Computed values

* Ag3AsS4 [Pmn21]: r²SCAN0 calculated HOMO-LUMO gap 2.668 eV
* SrV3O7 [Pmmn]: HSE calculated HOMO-LUMO gap 3.643 eV, maximum local spin moment 0.773 Bohr magnetons
* SnPt3S4Se4 [Cm], neutral V_{Se} defect (site 4 of 4), 36-atom cell: LDA calculated HOMO-LUMO gap 0.047 eV
* tetragonal AgGaS2, Se_{Ag} defect, 1 in 8: HSE calculated HOMO-LUMO gap 1.251 eV, total magnetic moment per cell 1 Bohr magnetons, maximum local spin moment 0.446 Bohr magnetons
* WO2F2, two-dimensional structure: HISS calculated HOMO-LUMO gap 2.323 eV
* BaRuO4 [P21/c], N_{O} defect (site 4 of 4), 1 in 16: r²SCAN+rVV10 calculated HOMO-LUMO gap 0.405 eV
* ordered In0.875Ga0.125As [I-4m2], Te_{As} defect (next to 4 In), 1 in 16: HSE calculated HOMO-LUMO gap 0.000 eV
* MgC2O4 [P21/c], neutral V_{O} defect (3-fold site), 28-atom cell: HSE calculated HOMO-LUMO gap 3.206 eV
* CdHgSe2 [I-42d], Bi substituting for Se, 1 in 16: HSE calculated HOMO-LUMO gap 0.000 eV
* hafnon (HfSiO4), Ru_{Hf} defect, 1 in 8: DD-r²SCANH calculated HOMO-LUMO gap 4.282 eV, total magnetic moment per cell 4 Bohr magnetons, maximum local spin moment 2.785 Bohr magnetons
* ordered Sc0.625Al0.375N [P2/m], P_{N} defect (site 2 of 4), 1 in 16: SOGGA calculated HOMO-LUMO gap 0.000 eV
* CuZrI6 [C2], neutral V_{Zr} defect, 32-atom cell: HSE06+D3(BJ) calculated HOMO-LUMO gap 0.021 eV, total magnetic moment per cell 2 Bohr magnetons, maximum local spin moment 0.368 Bohr magnetons